Computed values

compound	system	method	remark	molecular adsorption energy (negative if bound) [eV]
SiOCH model surface of methylated a-SiO2 (2.8 Si-CH3/nm², 1.4 OH/nm²)	(diisopropylamino)silane adsorbed, slab cell with a surface area of 1.45 nm²	optB88-vdW//r2SCAN+rVV10	not checked against measurements; one patch of a glass that a learned potential made; the slab may have a lower form	-0.95